Simulation summary

* aqueous equilibrium [MoO2(C6H4O2)(OH)(H2O)]⁻ ⇌ [MoO3(C6H4O2)]²⁻ + H2O + H⁺, ligand, in any protonation state: catecholate: ωB97M-V/SMD//B3LYP-D4 with no outer waters and a literature proton hydration energy (remark: this method missed its lab check; the method's mean absolute error on like measurements is 4.1 log units) pK_a at 25 °C 7.1, standard reaction Gibbs energy at 25 °C 40.8 kJ mol⁻¹
* non-crystalline InGaZnO4 formed by cooling at 270 kelvin per picosecond, Zn atom (bonded to 4 O at 1.88 to 2.09 Å), defect-free, melt-quenched sample 8: LAK on r2SCAN geometries (remark: such values missed their lab check; a learned potential made the glass) nuclear quadrupole coupling constant C_Q of ⁶⁷Zn -26.6 MHz
* complexation equilibrium [Al(C2H3O2)(H2O)5]²⁺ + C2H3O2⁻ ⇌ [Al(C2H3O2)2(H2O)4]⁺ + H2O in water, ligand, in any protonation state: acetate: PBE0-D3(BJ)/SMD//B3LYP-D4 with no outer waters (remark: the same calculation in ωB97M-V/SMD missed its lab check; the method's mean absolute error on like measurements is 8.8 log units) log10 K_assoc at T = 25 °C 10.9
* gas-phase dissociative ionization e⁻ + GaMe3(NH3) → GaMe3 + NH3⁺ + 2 e⁻: B2GP-PLYP-D3(BJ)//ωB97X-D3(BJ) (remark: not checked against measurements) thermodynamic energy threshold E_thr at 0 K 10.73 eV